DFT results

The reaction Ca-O + H2 → Ca-H + H-O of one molecule with one Ca-O bond in CaMgSi₂O₆ (amorphous) (at one 2.24 Å bond picked for a low transition state, with the attacked Ca bonded to 5 O, and the leaving O to 1 Si, 1 Mg and 1 Ca at angles of 99° and 107° to the bond) was studied in r2SCAN+rVV10 (remark: barely checked against measurements; a learned potential made the glass; other bonds change too; probably about 0.2 eV too low, to judge by coupled cluster on molecules; the search is unsure in glasses with a metal; the attacked bond doesn't fully break), where its transition-state energy relative to the gas-phase molecule and pristine glass equals 1.13 eV and its ETS − E(lowest state of the molecule beside the bond) equals 1.13 eV. B at the Σ19 (331)[1-10] symmetric tilt grain boundary in fcc Cu (interstitial, 0.9 solute atoms per nm²) was studied in PBEsol + Landauer transport (remark: the same calculation in r2SCAN missed its lab check on pure metals' clean boundaries; may not be converged), where its change in specific resistance relative to the clean grain boundary equals 0 fΩ m², its area-specific resistance equals 0.251 fΩ m², its average electron reflection coefficient equals 22.5 % and its area-normalised Landauer conductance, G/A equals 0.8965 ×10¹⁵ S/m².